Computed values

We ran PBE0-D3(BJ) on the gas-phase reaction Co(CO)3(NO) → Co(CO)3 + NO and found that its Co-N distance to the leaving ligand in the reactant is 1.649 Å, its total Wiberg-Mayer bond order to the leaving ligand is 1.01, its relaxed force constant of the bond that breaks is 330 N/m, its Bader charge on the leaving ligand in the reactant is -0.31 e and its electronic dissociation energy to unrelaxed fragments is 259 kJ/mol.